Computed values

r²SCAN+U gives kotoite-type Ni3(BO3)2 a hole mass (along c) of 3.4 m_e, a hole mass (along a) of 3.7 m_e and a hole mass (along b) of 9.3 m_e.
r²SCAN with spin–orbit coupling predicts that trigonal Cs3Ag(SeO4)2 (P-3m1, No. 164) has a valence spin splitting of 0.00 meV, a valence spin splitting coefficient α of 0.00 eV Å, a conduction spin splitting of 0.00 meV and a conduction spin splitting coefficient α of 0.00 eV Å.